[DFT (PBEsol)] SrIn2O4 in Ama2: E_form = -1.83 eV/atom
[PBEsol+U] In2MnS4Sn in I-42m: maximum local spin moment = 4.509 Bohr magnetons